a Ga vacancy with added 2 H near the interface of amorphous Al$_2$O$_3$ on amorphous InGa$_3$Zn$_2$O$_8$ (2.2 Å into the amorphous InGa3Zn2O8 from interface 1) was studied in r2SCAN (remark: one site in one model; shallow levels aren't counted; includes a wider rearrangement of the stack), where its most stable defect charge state with the Fermi energy at the amorphous InGa$_3$Zn$_2$O$_8$ valence-band edge equals 2 e and its defect charge state with the Fermi level at the conduction band edge of amorphous InGa$_3$Zn$_2$O$_8$ equals -1 e.
Within TASK, V_O + 2 H near the a-HfO$_2$/a-InGa$_3$Zn$_2$O$_8$ interface (5.8 Å into the amorphous HfO2 from interface 1) (remark: one site in one model; shallow levels aren't counted; the passivant doesn't stay bonded at the defect) is found to have a most stable defect charge state with the Fermi energy at the amorphous InGa$_3$Zn$_2$O$_8$ valence-band edge of 4 e and a defect charge state with the Fermi level at the conduction band edge of amorphous InGa$_3$Zn$_2$O$_8$ of 2 e.